{"compound": "hexagonal ZrBeSi", "space_group": "P6_3/mmc", "system": "ε_biax = -3% in the (11-20) plane, all other strains zero", "method": "DFT-LDA", "lowest optical phonon at the zone centre (negative if imaginary) [cm⁻¹]": 203.7}
{"compound": "KLi6BiO6", "space_group": "R-3m", "system": "+1% uniaxial strain along [1-100]", "method": "DFT (PBE)", "lowest optical phonon at the zone centre (negative if imaginary) [cm⁻¹]": 79.38, "mean electronic relative permittivity": 3.842, "long-wavelength refractive index (mean over directions)": 1.960}
{"compound": "tetragonal Cs3NbO8", "space_group": "I-42m", "method": "DFT (PBEsol)", "lowest optical phonon at the zone centre (negative if imaginary) [cm⁻¹]": 35.25, "mean electronic relative permittivity": 3.038, "long-wavelength refractive index (mean over directions)": 1.743, "birefringence (extraordinary less ordinary index)": -0.001}
{"compound": "ZrTiN2", "space_group": "P4/mmm", "system": "at 1.5 GPa", "method": "DFT (PBE)", "lowest optical phonon at the zone centre (negative if imaginary) [cm⁻¹]": 217.9}
{"compound": "rhombohedral PtSO", "space_group": "R3m", "system": "in the unit cell of NiSO", "method": "PBE+D3(BJ)", "lowest optical phonon at the zone centre (negative if imaginary) [cm⁻¹]": 364.1}
{"compound": "chalcopyrite CuAlTe2", "method": "DFT (PBE)", "lowest optical phonon at the zone centre (negative if imaginary) [cm⁻¹]": 57.29}
{"compound": "Li2IrCd", "space_group": "F-43m", "system": "on the lattice of Li2IrGa", "method": "DFT (PBEsol)", "lowest optical phonon at the zone centre (negative if imaginary) [cm⁻¹]": 191.5}
{"compound": "tetragonal GeSi2", "space_group": "I-4m2", "system": "ε_biax = +1% in the (001) plane, all other strains zero", "method": "Tersoff (force field)", "lowest optical phonon at the zone centre (negative if imaginary) [cm⁻¹]": 148.8}
{"compound": "tetragonal BiVSi2S2", "space_group": "P4mm", "method": "SevenNet-l3i5 (machine-learned potential)", "lowest optical phonon at the zone centre (negative if imaginary) [cm⁻¹]": -71.64}
{"compound": "rock-salt NbC", "system": "+1.5% (001) biaxial strain", "method": "PET-OMat-S (machine-learned potential)", "lowest optical phonon at the zone centre (negative if imaginary) [cm⁻¹]": 431.8}
{"compound": "rock-salt TiN", "space_group": "Fm-3m", "system": "+3% biaxial strain in the (110) plane, other dimensions held", "method": "MEAM (force field)", "lowest optical phonon at the zone centre (negative if imaginary) [cm⁻¹]": 463.0}
{"compound": "trigonal MoSSe", "space_group": "P-3m1", "method": "PBE+D3(BJ)", "lowest optical phonon at the zone centre (negative if imaginary) [cm⁻¹]": 32.33, "mean electronic relative permittivity": 13.64}
{"compound": "NiAs-type AuSn", "system": "strained +3% in shear between [0001] and [11-20]", "method": "DFT (PBE)", "remark": "doubtful: the differences between the cells may be largely numerical noise or rounding", "lowest optical phonon at the zone centre (negative if imaginary) [cm⁻¹]": 54.01}
{"compound": "Pd2Ni2GeSi3", "space_group": "Pm", "method": "PET-OMat-S (machine-learned potential)", "lowest optical phonon at the zone centre (negative if imaginary) [cm⁻¹]": 97.51}
{"compound": "hexagonal Be3Ga", "space_group": "P-6m2", "method": "DFT (PBEsol)", "lowest optical phonon at the zone centre (negative if imaginary) [cm⁻¹]": 69.80}
{"compound": "MoTe2", "system": "two-dimensional (2D) nanosheet", "method": "PET-OMat-S (machine-learned potential)", "lowest optical phonon at the zone centre (negative if imaginary) [cm⁻¹]": 114.5}
{"compound": "rhombohedral ZnSiN2", "space_group": "R-3m", "method": "vdW-DF2", "lowest optical phonon at the zone centre (negative if imaginary) [cm⁻¹]": -57.35}
{"compound": "MgZnSi2O6", "space_group": "R3", "method": "MACE-MPA-0 (machine-learned potential)", "lowest optical phonon at the zone centre (negative if imaginary) [cm⁻¹]": 135.9}
{"compound": "tetragonal CsKBrI", "space_group": "P4mm", "system": "-2% (100) biaxial strain", "method": "DFT (PBEsol)", "lowest optical phonon at the zone centre (negative if imaginary) [cm⁻¹]": 20.79, "mean electronic relative permittivity": 2.770, "long-wavelength refractive index (mean over directions)": 1.664}
{"compound": "HfW2S3Se3", "system": "two-dimensional (2D) nanosheet, +1.5% in-plane biaxial strain", "method": "SevenNet-0 (machine-learned potential)", "lowest optical phonon at the zone centre (negative if imaginary) [cm⁻¹]": 51.20}
{"compound": "cubic KSnF3", "space_group": "Pm-3m", "method": "DFT (PBE)", "lowest optical phonon at the zone centre (negative if imaginary) [cm⁻¹]": -167.9}
{"compound": "Ti2RhAl3", "space_group": "Pmm2", "method": "MACE-MPA-0 (machine-learned potential)", "lowest optical phonon at the zone centre (negative if imaginary) [cm⁻¹]": 69.36}
{"compound": "fluorite-type NiSi2", "method": "DFT (PBEsol)", "lowest optical phonon at the zone centre (negative if imaginary) [cm⁻¹]": 310.2}
{"compound": "CdI2-type HfSe2", "system": "strained +4.5% in shear between [11-20] and [0001]", "method": "optB88-vdW", "lowest optical phonon at the zone centre (negative if imaginary) [cm⁻¹]": 87.33}